compound, space group, case, method, remark, result
Hf5Si3, "P6_3/mcm, #193", "iron atom occupying a silicon lattice site (FeSi), 8.33% Fe", r2SCAN, -, density of states N(E) averaged over approximately EF ± 0.4 eV 0.512 states/eV per atom; spin polarization near the Fermi level -0.99 %; net magnetic moment of the simulation cell (spin only) 2.582 μ_B; max. atomic spin moment ms 2.515 μ_B
MgCdZnO3, "P6_3mc, #186", "neutral interstitial zinc (Zn_i), 48-atom cell", r²SCAN+D3(BJ), doubtful, net magnetic moment of the simulation cell (spin only) 0.192 μ_B; max. atomic spin moment ms 0.009 μ_B
Pb2TiSnO6, "P4/mmm, #123", -, DD-r²SCANH, -, calculated band gap 3.92 eV
K2Mg2CuAgSe4, P-1, -, PBEsol, doubtful, hole conductivity effective mass (directional harmonic mean) 0.940 m_0
Fe5Al8, I-43m, "Ge substituting for Al (11-fold site), 1 in 16", PBEsol, -, substitution energy E_sub 0.57 eV
RbMgBi, "P4/nmm, #129", -, r2SCAN, -, enthalpy of formation -0.62 eV per atom
CsMgI3(10-10) surface, "P6_3/mmc, #194", 21.1 Å film, sX-LDA, doubtful: it includes the strain energy of another functional's geometry, surface energy σ 0.09 J m-2
HfSn2S2Se4, -, "neutral sulfur vacancy (VS) in a sheet, 27-atom cell, from the pure elements", PBEsol, -, ΔEf 1.00 eV
MgScAg2F7, "Imm2, #44", "oxygen atom occupying a fluorine lattice site (OF) (site 1 of 6), 1 in 28", PBEsol, -, substitution energy E_sub 3.17 eV
Ca2Zn4AlGe3, P-4m2, "Ag substituting for Zn (site 3 of 3), 1 in 16", r2SCAN, -, substitution energy E_sub 0.11 eV
C15 NbCr2, "Fd-3m, #227", "silver atom occupying a niobium lattice site (AgNb), 1 in 8", HSE06, -, density of states N(E) averaged over approximately EF ± 0.4 eV 0.541 states/eV per atom
HfCu2In(110) surface, "Fm-3m, #225", 8.9 Å film, LDA, -, work function 4.77 eV
Sc4N2Se3, C2/m, -, r²SCAN+SOC, -, electron effective mass 0.81 m_0
trirutile Li2GeF6, -, "lead atom occupying a lithium lattice site (PbLi), 1 in 8", DD-RSH-CAM, -, calculated gap between the highest occupied and lowest unoccupied levels 5.492 eV; net magnetic moment of the simulation cell (spin only) 1 μ_B; max. atomic spin moment ms 0.268 μ_B
LaPdGa, "P-6m2, #187", -, PBEsol, -, enthalpy of formation -0.81 eV per atom
BaSrAg2Te2F2, P4mm, "Ca substituting for Sr, 1 in 4", TPSSh, -, calculated largest eigenvalue gap in the neighborhood of the Fermi level 2.062 eV; calculated gap between the highest occupied and lowest unoccupied levels 2.062 eV